Simulation summary

compound	symmetry	system	functional	remark	result
Si(110) covered with hydrogen except at the reacting site	-	band of the antisymmetric deformation of GeH3 bonded to Ge (4 modes per cell) at the reacting site after the step Ge2H6(g) → GeH3* + GeH3* (at two bonded surface atoms (bare Ge and bare Ge)), 1.3 nm² cell	r²SCAN+rVV10	the product may have lower forms	harmonic wavenumber (intensity-weighted mean) 873 cm-1; harmonic wavenumber with D in place of H 621 cm-1
decomposition of AlH(N(CH3)2)* into Al(N(CH3)2)* and H* on the Al termination of Ni2Al3(10-11)	-	-	harmonic transition-state theory on rev-vdW-DF2	this method missed its lab check on barriers; an earlier saddle may be higher	log10 of the forward rate constant in s⁻¹ (200 °C) 7.8; log10 of the forward rate constant in s⁻¹ (300 °C) 8.7; log10 of the forward rate constant in s⁻¹ (400 °C) 9.4; log10 of the backward rate constant in s⁻¹ (300 °C, per site at unit coverages) 9.4
gas-phase ligand-exchange reaction MoOCl3 + SiH2Cl2 → MoH(O)Cl2 + SiHCl3	-	-	transition-state theory with Eckart tunneling on ωB97M-V//ωB97X-D3(BJ)	not checked against measurements	log10 of the reaction probability per collision (100 °C, high-pressure limit) -13.3; log10 of the reaction probability per collision (200 °C, high-pressure limit) -11.9; log10 of the reaction probability per collision (300 °C, high-pressure limit) -11.0; log10 of the reaction probability per collision (400 °C, high-pressure limit) -10.3
Ru	P63/mmc	ordered alloy with Y on 1 of 16 Ru sites, neutral Ru15Y cell of symmetry P-6m2, in tension along [0001], other stresses relaxed	DFT-PBEsol	not checked against measurements; earlier instabilities weren't tested; the pure host has one before its peak	ideal tensile strength (first peak of the true stress) 31.2 GPa; engineering tensile strain at the peak stress 15 %; change in the ideal tensile strength from the pure host's -34.6 %
a-In-Ga-O (cation ratio In:Ga = 1:1)	-	O atom (bonded to 1 In and 2 Ga; 3.27 Å from the defect) at an O vacancy with one H 2.1 Å away (charge -1; as H on metal; the missing O was bonded to 3 Ga; the metals nearest to the vacant site are Ga at 1.7 Å, In at 1.7 Å, Ga at 2.7 Å, Ga at 3.3 Å and Ga at 3.4 Å)	LAK on r²SCAN geometries	such values missed their lab check; a learned potential made the glass; metals trap two of the electrons, and in HSE06 such forms are almost never as stable as charge +1; includes a lasting rearrangement of the glass	quadrupole coupling C_Q of ¹⁷O 4.65 MHz
α-quartz SiO2	-	Zr at the Si position next to interstitial O (Zr_Si–O_i), charge +1, spin 1/2, about C1 symmetry, nucleus: O with 1 O at 1.31 Å and 1 Zr at 2.32 Å, part of the defect and with the most spin	DFT-HSE06	-	net p spin on the atom (in its PAW sphere) 0.536 electrons
PtAl2	Fm-3m	vacancy-mediated Ga diffusion, on Al's site, paired with a vacancy of Al	DFT-r2SCAN	this method missed its lab check	activation energy of diffusion at a fixed vacancy concentration 0.97 eV
reaction CCCHC(C)O* → CHCC* + CCO* on Al/Cu-terminated η2-CuAl(001) (axes b < c < a)	-	-	RPBE//rev-vdW-DF2	the surface itself rearranges; a much lower path may exist	activation barrier from the adsorbed reactant 1.14 eV
N replacing O near the interface of SiO2 on the polar GaN surfaces	-	5.8 Å into the amorphous SiO2 from interface 1, the Ga face, (0001), of GaN against SiO2, at a site bonded to 2 Si	DFT-HSE06	one site in one model; this method missed its lab check	isotropic N-14 hyperfine coupling of the atom with the most spin (charge state 0) 27.0 MHz
amorphous HfO2 with a surface OH density of 6.7 nm⁻²	-	I atom (bonded to Si; accepting an H bond from O; one of 3 alike) of intact adsorbed SiI4, coverage 0.84 per nm²	PBEsol ΔSCF on r²SCAN+rVV10 geometries	its lab check passed, but had no case like this; one small patch, and a learned potential made the glass; at best metastable, as a reacted form is lower	core-level I 3d5/2 binding energy (from the vacuum level of the adsorbate-free surface, calibrated to one measured line) 623.33 eV
AlP (F-43m) at a substitutional Se doping level of 3.8×10²⁰ cm⁻³ (P-site dopant fraction x = 1.56%)	-	periodic array of neutral dopants, at the undoped r2SCAN lattice, no spin-orbit coupling	TASK on r²SCAN geometries	not checked against measurements	dopant scattering potential for electrons (rms matrix element times cell volume, between states 1.15 Å⁻¹ apart and 0.00 eV from the band edge) 110 eV Å³
amorphous InGaZnO_x (In/Ga/Zn molar ratio 1/4/1)	-	O atom (bonded to 1 In and 2 Ga; 2.83 Å from the defect) at an O vacancy holding one H (charge -1; as H on metal; the missing O was bonded to 1 In, 1 Ga and 2 Zn; nearest metals Zn at 1.9 Å, Zn at 2.0 Å, Ga at 2.2 Å, In at 2.2 Å and Ga at 3.4 Å)	LAK on r²SCAN geometries	such values missed their lab check; a learned potential made the glass; metals trap two of the electrons, and in HSE06 such forms are almost never as stable as charge +1; includes a lasting rearrangement of the glass	quadrupole coupling C_Q of ¹⁷O 5.14 MHz